Simulation summary

We ran r2SCAN on Zn₆S₅Se [R3] and found that its formation energy per atom is -1.0 eV/atom. We ran PBEsol on MgZr₂ScRu₂ [I4mm] and found that its formation energy per atom is -0.4 eV/atom.